Computed values

Calculations on LuNi3B2 (Cmmm) with r2SCAN yield a volume per atom of 10.6 Å^3/atom.
Calculations on CuZn2GaTe4 (Pc) with r2SCAN yield a magnetic moment of 0.00 μB per atom.
With r2SCAN, we obtain for ScH2I (P21/m) a magnetic moment of 0.00 μB per atom.
Calculations on Ni7Ge3 (C2/m) with r2SCAN yield a bulk modulus B_0 of 192 GPa.
With RPBE, we obtain for the (112) surface of MgPt5Si (P4/mmm) a DFT (RPBE) adsorption energy for O* of 0.56 eV, an energy of adsorption of CO (GGA-RPBE) of -1.68 eV and an E_ads(O) − E_ads(CO) (RPBE) of 2.23 eV.
With spin-polarised G0W0@HSE06 (with r2SCAN+U's spin-orbit coupling added), we obtain for nickel selenate (Cmcm) (start: HSE06) a fundamental gap from one-shot GW on top of HSE06 including spin–orbit effects of 5.66 eV, an energy separation between spin-up and spin-down conduction band minima from one-shot GW on HSE06 with spin-orbit interaction of 0.00 eV and a HSE06+G0W0+SOC energy of the lowest empty d level relative to the conduction band minimum of 0.64 eV.
With the study of doping limits (r2SCAN, against HSE06's band edges), we obtain for In8Ga3AlAs12 (P1) an n-type Fermi-level pinning position below the conduction band edge of -0.93 eV and a p-type pinning level E_pin − E_VBM of -0.47 eV.
With r2SCAN, we obtain for HgTiO3 (C2/m) a mass per unit volume of 7.11 g/cm³ and a cohesive energy of 4.87 eV atom⁻¹.